Computed values

Calculations on the point defect V_O^0 (4-fold site) in cubic Zr3SiO8 (P-43m, no. 215) (supercell of 48 atoms) with DFT-r2SCAN yield a calculated widest gap near the Fermi level of 2.357 eV and a calculated gap between filled and empty levels of 2.357 eV.

With DFT-r2SCAN, we obtain for a neutral As vacancy in AlAs (Pa-3) (32-atom cell) (remark: doubtful) a calculated widest gap near the Fermi level of 0.307 eV. As measured, undoped AlAs (zinc blende, F-43m) has a band gap of 2.2 eV (300 K).

With PBEsol+D3, we obtain for monoclinic Bi2Sb2STe5 (Cm, no. 8) a calculated widest gap near the Fermi level of 0.216 eV and a calculated gap between filled and empty levels of 0.216 eV.

With DFT-HSE06, we obtain for tetragonal Cd4ZnSe5 (cadmium zinc selenide) (I-4m2, no. 119) a calculated widest gap near the Fermi level of 1.616 eV and a calculated gap between filled and empty levels of 1.616 eV.

With vdW-DF-C09, we obtain for monoclinic SnK2Cl6 a calculated widest gap near the Fermi level of 2.762 eV and a calculated gap between filled and empty levels of 2.762 eV.

Calculations on the point defect Br_i^0 in orthorhombic CsAlBr4 (cesium aluminum bromide) (Pnma, no. 62) (supercell of 24 atoms) with DFT-PBE yield a calculated widest gap near the Fermi level of 2.796 eV and a calculated gap between filled and empty levels of 0.643 eV.

Calculations on tetragonal KAgTe (potassium silver telluride) (P4/nmm, no. 129) with DFT-r2SCAN yield a calculated widest gap near the Fermi level of 1.327 eV and a calculated gap between filled and empty levels of 1.327 eV.

Calculations on Sb substituting for Se (site 1 of 4) in Mo3SSe4Te (Cm) (1 in 12) with GFN1-xTB (tight binding) yield a calculated widest gap near the Fermi level of 0.428 eV and a calculated gap between filled and empty levels of 0.000 eV.

Calculations on Nb substituting for Zr (4-fold site) in Zr3TiO8 (I-42m) (1 in 12) with DFT-HSE06 yield a calculated widest gap near the Fermi level of 3.275 eV, a calculated gap between filled and empty levels of 1.405 eV, a net spin moment of the cell of 1 μB and a largest spin moment on one atom of 0.446 μB.

Calculations on gahnite (Al2ZnO4) with DFT-PBEsol yield a calculated widest gap near the Fermi level of 3.979 eV and a calculated gap between filled and empty levels of 3.979 eV.

Calculations on the point defect Sb_As^0 (site 2 of 2) in orthorhombic Ga4PAs2Sb (Pmm2, no. 25) (supercell of 32 atoms) with HSE06@PBE yield a calculated widest gap near the Fermi level of 1.010 eV and a calculated gap between filled and empty levels of 1.010 eV.

With HSE03, we obtain for tetragonal AgBiMo2O8 (silver bismuth molybdenum oxide) (I-4, no. 82) a calculated widest gap near the Fermi level of 3.072 eV and a calculated gap between filled and empty levels of 3.072 eV.

Calculations on the point defect V_W^0 (next to 5 S and 1 Se) in a sheet of W3S5Se (supercell of 27 atoms) with DFT-PBEsol yield a calculated widest gap near the Fermi level of 0.901 eV and a calculated gap between filled and empty levels of 0.054 eV.

With DFT-PBEsol, we obtain for the point defect O_N in willemite-II Si3N4 (I-43d, no. 220) (x_O = 6.25%) a calculated widest gap near the Fermi level of 3.658 eV and a calculated gap between filled and empty levels of 0.000 eV. Experiment gives undoped Si3N4 (amorphous) a band gap of 5.0 eV (approximate value).

With HSE06@PBE, we obtain for the point defect Pb_Sn^0 in rhombohedral PbB2SnO6 (R-3, no. 148) (supercell of 40 atoms) a calculated widest gap near the Fermi level of 3.263 eV and a calculated gap between filled and empty levels of 3.263 eV.

Calculations on orthorhombic MgZnTe2 (magnesium zinc telluride) (Pmn21, no. 31) with PBE+D3 yield a calculated widest gap near the Fermi level of 1.379 eV and a calculated gap between filled and empty levels of 1.379 eV.